Computed values

Formula & Symmetry & System & Functional & Result & measured \\
\hline
ClO2F & P1 & - & r²SCAN+rVV10 & density 2.25 g/cm³; cohesive energy 2.28 eV/atom & - \\
Cr2Nb4O13 & C2/m & - & r²SCAN+U & density 4.55 g/cm³; energy above competing phases 39 meV/atom & - \\
I-Cu2WSe4 & - & - & r²SCAN+rVV10 & density 6.33 g/cm³; cohesive energy 4.29 eV/atom & - \\
Fe7Be5Si7 & I4mm & - & r2SCAN & density 5.73 g/cm³; cohesive energy 4.69 eV/atom; states at Fermi level 0.146 per eV per atom & - \\
PmMg3Bi3 & P63/mmc & - & r2SCAN & density 6.24 g/cm³; energy above competing phases 46 meV/atom & - \\
Sc3NiSi3 & C2/m & - & r2SCAN & density 3.95 g/cm³; energy above competing phases -3 meV/atom; cohesive energy 5.28 eV/atom; states at Fermi level 0.47 per eV per atom & - \\
MgV3O4 & R-3m & - & r²SCAN+U & density 5.08 g/cm³; energy above competing phases 24 meV/atom & - \\
FeCoSi & P-3m1 & - & r2SCAN & density 7.41 g/cm³; energy above competing phases 38 meV/atom; cohesive energy 5.04 eV/atom; states at Fermi level 0.21 per eV per atom & - \\
CeThO4 & P4/mmm & - & r2SCAN & density 8.60 g/cm³; energy above competing phases 9 meV/atom; cohesive energy 7.49 eV/atom & - \\
SrMn2Ge2 & I4/mmm & - & r2SCAN & density 5.62 g/cm³; energy above competing phases -101 meV/atom; cohesive energy 3.72 eV/atom; states at Fermi level 0.18 per eV per atom & - \\
NaLaHg2F8 & I422 & - & r2SCAN & density 6.74 g/cm³; energy above competing phases 19 meV/atom; cohesive energy 3.86 eV/atom & - \\
NaNiF3 & Pm-3m & - & r²SCAN+U & density 3.77 g/cm³; energy above competing phases 69 meV/atom & - \\
SrMnTc2O6 & Pc & - & r²SCAN+U & density 6.15 g/cm³ & - \\
TiTaB4 & P6/mmm & - & PBE & density 8.48 g/cm³; energy above competing phases -32 meV/atom; cohesive energy 7.29 eV/atom; states at Fermi level 0.24 per eV per atom & - \\
Ba3Fe3O8 & P-3m1 & - & r2SCAN & density 5.63 g/cm³; cohesive energy 5.32 eV/atom; states at Fermi level 0.51 per eV per atom & - \\
TlGeBr3 & R3m & - & r²SCAN+rVV10 & density 5.09 g/cm³; energy above competing phases 46 meV/atom; cohesive energy 2.88 eV/atom & - \\
Ho6RhAu2 & P-62m & - & r2SCAN & density 10.95 g/cm³; states at Fermi level 0.928 per eV per atom & - \\
AgS4 & C2/c & - & PBE & density 2.54 g/cm³; energy above competing phases 55 meV/atom; cohesive energy 2.92 eV/atom & - \\
Pd3Sn7Sb2 & P-3m1 & - & r2SCAN & density 7.86 g/cm³; energy above competing phases 35 meV/atom; cohesive energy 3.57 eV/atom; states at Fermi level 0.41 per eV per atom & - \\
KNaAg2(CO3)2 & P1 & - & r2SCAN & density 4.07 g/cm³; cohesive energy 4.69 eV/atom & - \\
Rb2CrCl4 & P42/mnm & - & r²SCAN+rVV10 & density 2.70 g/cm³; energy above competing phases 76 meV/atom; cohesive energy 3.43 eV/atom & Rb2CrCl4 (phase not stated): density = 2.91 g/cm³ \\
NaSbSe2 & Cc & - & r2SCAN & density 4.44 g/cm³; energy above competing phases 12 meV/atom; cohesive energy 2.91 eV/atom & NaSbSe2 (β, NaCl type, high-temperature modification, Fm-3m): density = 4.68 g/cm³ (directly measured, not X-ray density) \\
TlCl & Pm-3m & - & r²SCAN+rVV10 & density 7.29 g/cm³; energy above competing phases -217 meV/atom; cohesive energy 3.05 eV/atom & density = 7 g/cm³ (CsCl type (B2)), cohesive energy = 2.63 eV per atom (heats of formation) \\
Rb2MgGeTe4 & I-42m & - & r²SCAN+rVV10 & density 4.66 g/cm³; energy above competing phases -23 meV/atom; cohesive energy 3.06 eV/atom & - \\
Fr2CuIr(CN)6 & Fm-3m & - & r²SCAN+rVV10 & density 4.69 g/cm³; energy above competing phases 83 meV/atom & - \\
RbTiCl3 & R-3c & - & r²SCAN+U+rVV10 & density 3.07 g/cm³; energy above competing phases -36 meV/atom & - \\
CaCo2Si2 & I4/mmm & - & PBE & density 4.73 g/cm³; energy above competing phases -40 meV/atom; cohesive energy 4.83 eV/atom; states at Fermi level 0.40 per eV per atom & - \\
Rh3PtBi2Sb2 & Pm & non-spin-polarized & r2SCAN & density 11.77 g/cm³; cohesive energy 4.32 eV/atom; states at Fermi level 0.511 per eV per atom & - \\
Hg2FeWO6 & P-1 & - & r²SCAN+U & density 7.43 g/cm³; energy above competing phases 65 meV/atom & - \\
ScCoSi & P-62m & no spin & r2SCAN & density 5.16 g/cm³; cohesive energy 5.08 eV/atom; states at Fermi level 0.765 per eV per atom & - \\
orthorhombic CrB & - & - & r2SCAN & density 6.32 g/cm³; cohesive energy 5.25 eV/atom; states at Fermi level 0.609 per eV per atom & density = 6.17 g/cm³ (orthorhombic) \\
LaTiAsO & P4/nmm & - & r2SCAN & density 5.87 g/cm³; cohesive energy 5.83 eV/atom; states at Fermi level 0.538 per eV per atom & - \\